Calculated properties

Calculations on monoclinic BiSbTe3 (P2/m) with r2SCAN0 (remark: doubtful: it includes the strain energy of another functional's geometry) yield a ΔH_mix relative to Bi2Te3 (R-3m) and Sb2Te3 (R-3m) of 3.293 meV atom⁻¹.
Calculations on rhombohedral BiSb7Te12 (R3m) with PBE+D3(BJ) yield a ΔH_mix relative to Bi2Te3 (R-3m) and Sb2Te3 (R-3m) of 1.087 meV atom⁻¹.